## NbO$_5$Sb [Cc, monoclinic]
HSE06 results
enthalpy of formation: -2.01 eV/atom

## GaSbTe [Pnma], temperature: 600, bands: hse06, carriers: electrons, doping: 19
phonons at Γ and the response to a field (r²SCAN+rVV10) results
relative permittivity ε$_r$ (static, AMSET input): 13.9
ħω_po: 22 meV